DFT results

compound & case & functional & mean net Bader charge of Gd [e] & mean net Bader charge of Hf [e] & mean net Bader charge of O [e] \\
\hline
Gd-substituted Pbca HfO2 (antipolar orthorhombic), Gd/(all cations) = 6.25%, compensating O vacancy site fraction = 1.56% & clamped to the polar phase's (111) plane at +3% biaxial strain, in its own lowest orientation, one quasi-random Hf30Gd2O63 cell & r²SCAN+rVV10 & 2.22 & 2.73 & -1.37 \\